Simulation summary

## Mg7CdSi4 (P-43m), +0.75% shear strain between [110] and [001]
DFT (LDA) results
computed energy band gap: 0.00 eV

## ScAl2Ga2N5 (I-4m2, No. 119)
DFT-PBEsol results
CBM effective mass: 0.54 m₀

## Li2Sc2SiS6 (Cc, No. 9)
DFT (r2SCAN) results
ΔH_f: -1.60 eV atom⁻¹

## Sc2BiS (R-3m, No. 166)
SevenNet-l3i5 (machine-learned potential) results
remark: without LO-TO splitting
highest Γ-point phonon frequency: 383 cm-1

## Co6CuAg (Pmm2, No. 25)
DFT (LDA) results
D(E) averaged from about 0.2 eV below to about 0.2 eV above E_F: 1.152 states/eV per atom
spin polarization near the Fermi level: -71.91 %
max. atomic spin moment m_s: 1.686 Bohr magnetons

## Ca4Sn2S3O5 (Pm, No. 6), (001)-plane biaxial strain: +1%
DFT (r2SCAN) results
remark: doubtful
harmonic average of the effective mass of holes over crystal directions: 0.877 m₀

## MgCdCl2 (C2/m, No. 12)
r2SCAN+rVV10 results
ΔH_f: -1.47 eV atom⁻¹

## ScNiC2 (P4/nmm, No. 129)
vdW-DF3-opt1 results
atomic volume: 10.0 A^3/atom

## Hf2HgC (Cmcm, No. 63)
PET-OMAD-S (machine-learned potential) results
minimum optical phonon frequency ω_min at the Γ point (imaginary modes negative): 49.29 cm-1

## Zr8Pt4Zn3Hg (Immm, No. 71), (001)-plane biaxial strain: -1.5%
DFT-PBEsol results
atomic volume: 18.0 A^3/atom

## Ni2SnSb (P-6m2, No. 187), (11-20)-plane biaxial strain: +1.5%
LAK results
computed energy band gap: 0.00 eV

## Ba3Nb2O8 (R-3m), on the lattice of Sr3Nb2O8
hybrid DFT (HSE06) results
computed direct gap E_g,dir: 6.427 eV
harmonic average of the effective mass of holes over crystal directions: 1.264 m₀

## Co7Sn (Fm-3m)
MACE-MPA-0 (machine-learned potential) results
longitudinal sound speed in the polycrystalline material: 5.506 km/s
transverse acoustic velocity v_T in polycrystalline form: 2.889 km/s
elastic Debye temperature θ_D: 419.7 K

## Zn2GeSiN4 (I-4, No. 82)
hybrid DFT (HSE06) results
computed direct gap E_g,dir: 4.033 eV

## C10H2I2O2S2 (P2_1/c, No. 14)
r2SCAN+D3(BJ) results
computed energy band gap: 1.14 eV

## Mn2SnSe4 (I-42m, No. 121)
DFT (r2SCAN) results
G_Hill: 13.60 GPa
aggregate Young's modulus Y (VRH): 35.10 GPa
max. atomic spin moment m_s: 4.351 Bohr magnetons
isotropic Poisson ratio (VRH): 0.290
longitudinal sound speed in the polycrystalline material: 3.132 km/s